compound	case	theory	remark	wave number (harmonic) [cm^-1]
α-cristobalite SiO2(101) surface with 4.9 single silanol groups per nm²	gain peak (mostly the symmetric C-H stretch of CH3 bonded to In) in the infrared difference spectrum (after less before, reacting groups only, field normal to the surface, 20 cm-1 line width) of the step Hf-O-H* + InMe3 → Hf-O-InMe2* + CH4 (earlier: HfCl4 binds at O-H and loses Cl as HCl, then H2O replaces the grafted group's Cl with OH, releasing HCl (three times)), 1.6 nm² surface cell	r2SCAN+rVV10	such values missed their lab check in r2SCAN+rVV10; the product may have lower forms	3029